First-principles data

Q: What does r2SCAN meta-GGA give for SrLaMg₂ (P4/mmm, #123)?
A: The cell volume per atom is 34.0 Å³/atom.

Q: What does r2SCAN+rVV10 give for Tl₃CePu₂S₆ (C2/m, #12)?
A: The cell volume per atom is 27.3 Å³/atom.